First-principles data

- a free-standing (001) film of 6 cation layers cut from polar orthorhombic (Pca21) HfO2, polar axis c, 1×2 cell, with 2 × (OH⁻ added on the positive face and H⁺ added on the negative face), doped with 1 La for Hf and 1 interstitial H per 52 Å² cell, dopants in the middle layers: PBEsol on r²SCAN+rVV10 geometries (remark: not checked against measurements) solution energy (taking up hexagonal La2O3 and H2O and giving off monoclinic HfO2) -0.190 eV per La